Formula & Symmetry & Functional & Computed bandgap [eV] & lab value \\
\hline
rhombohedral Ba₄Pd₃ThO₁₂ & R3̄m & HSE & 3.5 & - \\
rhombohedral ScInS₂ & R3̄m & HSE & 0.8 & - \\
monoclinic CaZr₄S₈ & C2/m & HSE & 0.0 & - \\
SrMgVF6 & P-31c & HSE & 3.6 & - \\
tetragonal Ba₅Pd₂Au & I4/mcm & r²SCAN & 0.0 & - \\
BaNiSi & Cmce & HSE & 0.0 & - \\
trigonal NaSrNpBr₆ & P3̄1c & HSE & 3.8 & - \\
KTcBrCl6 & C2 & HSE & 2.9 & - \\
Ba2IrO6 & P63mc & HSE & 0.0 & - \\
CuAu-ordered Ga₂SbAs & P4̄m2 & r²SCAN+rVV10 & 0.3 & GaAs0.5Sb0.5 (alloy, F-43m): band gap 0.81 eV \\
hexagonal LaHTe & P6̄m2 & r²SCAN & 2.1 & - \\
BaRh2 & P63/mmc & HSE & 0.0 & BaRh2 (C15, Fd-3m): band gap 0 eV (a metal, no gap) \\